Calculated properties

Calculations on CaO$_{6}$PbTi$_{2}$ (Amm2) with r2SCAN+U (remark: the crystal is unstable) yield a reaction energy for O$_{2}$ evolution of 5.33 eV per molecule.

With r2SCAN, we obtain for double perovskite IrLa$_{2}$MgO$_{6}$ a reaction energy for O$_{2}$ evolution of 3.44 eV per molecule and a first-stage gravimetric O$_{2}$ release capacity of 5.4 %.